Compound, Symmetry, System, Method, Remark, A(¹¹⁹Sn) principal value (smallest in magnitude) [MHz], ¹¹⁹Sn HFC tensor principal value (second largest in magnitude) [MHz], Principal ¹¹⁹Sn hyperfine coupling constant of largest magnitude [MHz]
rutile O2Sn, "P42/mnm, #136", "Y_Sn center, charge +1, spin 1, about C2v symmetry, nucleus: Sn with 6 O at 2.04 to 2.09 Å, 3.66 Å from the atom with the most spin, mean of 4 alike", hybrid DFT (HSE06), the isotropic part lacks core polarization, 8.26, 9.83, 10.2